First-principles data

formula & symmetry & theory & result \\
\hline
Al$_2$B$_2$AsBi$_3$ & C2 & DFT (PBEsol) & Hill shear modulus 39.38 GPa; VRH Young's modulus 98.54 GPa; Poisson's ratio (Voigt–Reuss–Hill average) 0.251; polycrystalline longitudinal elastic wave velocity v$_l$ 4.145 km s⁻¹; transverse wave speed c$_T$ in a polycrystalline solid 2.390 km s⁻¹; Debye temperature derived from elastic moduli 276.2 K \\
HfZrZnGa & I$\bar{4}$m2 & PET-OMAD-S (machine-learned potential) & Hill shear modulus 48.19 GPa; VRH Young's modulus 126.4 GPa; single-crystal elastic constant C11 167.1 GPa; single-crystal elastic constant C12 64.26 GPa; single-crystal elastic constant C13 96.90 GPa; single-crystal elastic constant C33 156.2 GPa \\
Pb$_4$Se$_2$STe & Cm & PET-MAD-S 1.6 (machine-learned potential) & Hill shear modulus 22.13 GPa; VRH Young's modulus 57.25 GPa; maximum zone-centre vibrational frequency of the computational cell 168.5 cm-1; mixing energy relative to Pb$_4$S$_3$Te and Pb$_4$Se$_3$Te in the C2/m structure 1.069 meV/atom; Poisson's ratio (Voigt–Reuss–Hill average) 0.293; polycrystalline longitudinal elastic wave velocity v$_l$ 3.098 km s⁻¹ \\
ScZrRh6 & P4/mmm & PET-OMat-S (machine-learned potential) & Hill shear modulus 94.75 GPa; VRH Young's modulus 245.7 GPa; single-crystal elastic constant C11 347.5 GPa; single-crystal elastic constant C12 96.59 GPa; single-crystal elastic constant C13 160.4 GPa; single-crystal elastic constant C33 283.6 GPa \\